We ran r²SCAN+rVV10 on trigonal CrSCl (space group P3m1) (at 2 GPa) and found that its magnetic moment per atom is 1.0 μ_B/atom.

When monoclinic KLiMnO2 (space group C2/m) (spins ferromagnetic) is calculated with DFT-HSE06, the E_form is -1.7 eV per atom.